DFT-HSE06 run on chalcopyrite zinc tin arsenide finished: calculated least direct gap = 0.76 eV [observed: band gap = 0.73 eV (chalcopyrite, 300 K)]
DFT-HSE06 run on cubic ytterbium(II) bromide [Fm-3m, No. 225] finished: calculated least direct gap = 3.24 eV, calculated band gap with spin-orbit coupling = 2.59 eV
DFT-HSE06 run on Ca2InTaO6 [P21/c] finished: calculated least direct gap = 5.85 eV
r²SCAN+rVV10 run on trigonal NaLiGeF6 [P312, No. 149] finished: calculated least direct gap = 7.53 eV
DFT-HSE06 run on trigonal Mg3BiSb [P3m1, No. 156] finished: calculated least direct gap = 0.99 eV, calculated band gap with spin-orbit coupling = 0.00 eV
DFT-HSE06 run on tetragonal ZnGaAlS4 [I-4, No. 82] finished: calculated least direct gap = 4.08 eV
DFT-HSE06 run on orthorhombic SiNCl [Pca2_1, No. 29] finished: calculated least direct gap = 7.08 eV
B3LYP run on monoclinic Cu2SiSe3 [Cc, No. 9] finished: calculated least direct gap = 1.55 eV, calculated band gap with spin-orbit coupling = 1.52 eV, density = 4.88 g/cm³, energy above competing phases = -18 meV/atom [observed: density = 5.15 g/cm³ (β, monoclinic)]
DFT-r2SCAN run on cubic CdSc2S4 [Fd-3m, No. 227] finished: calculated least direct gap = 1.36 eV [observed: band gap = 2.3 eV (spinel)]
r²SCANh run on dolomite-type SrSn(BO3)2 [R-3] finished: calculated least direct gap = 6.18 eV, calculated band gap with spin-orbit coupling = 5.64 eV, density = 4.54 g/cm³, energy above competing phases = -15 meV/atom
DFT-HSE06 run on monoclinic In2Se5 [C2/m, No. 12] finished: calculated least direct gap = 1.68 eV, calculated band gap with spin-orbit coupling = 1.42 eV
r²SCAN+U run on α-manganese molybdate finished: calculated least direct gap = 2.66 eV, calculated band gap with spin-orbit coupling = 2.66 eV